Simulation summary

Compound & Symmetry & Case & Method & Calculated band gap [eV] \\
\hline
MnFeO3 & R3 & - & rVV10 & 0.00 \\
HgAlSBr & P3m1 & on the lattice of HgAlSCl & DD-RSH-CAM & 2.24 \\